First-principles data

We ran DFT (PBEsol) on the NaCl-type HfC(001) surface (d_slab = 4.6 Å) and found that its density of states within about 0.2 eV of the Fermi level is 0.132 states/eV per atom.
We ran DFT (PBEsol) on Mo substituting for W in TiW2CN2 in P-6m2 (1 in 8) and found that its lattice constant a is 2.865 Å, its lattice constant c is 8.362 Å, its mean distance from the doped site to its 6 nearest neighbours is 2.162 Å and its change in volume per atom is -0.121 %.